Simulation summary

Formula, Case, Theory, Remark, Result
MoBr₄(a) → MoBr₃(a) + Br(a) on the Mo(110) surface with a preadsorbed aluminum density of 14.3 atoms/nm², 1.12 nm² cell, RPBE//rev-vdW-DF2, it may split as it lands, energy barrier for the surface reaction from the adsorbed initial state 0.13 eV
bare hexagonal La₂O₃(0001), "band of the antisymmetric N-C stretch of CH3 bonded to N (mixed with the rock of CH3 bonded to N; one mode per cell) at the reacting site after the step SiMe3(NMe2) → SiMe3* + NMe2*, 1.2 nm² cell", r2SCAN+rVV10, the product may have lower forms, mean length of the bonds involved in the stretch 1.451 Å; longitudinal interatomic force constant (Cartesian IFC) of the bond 18.7 eV/Å²; contrib. of named motion to band 60 %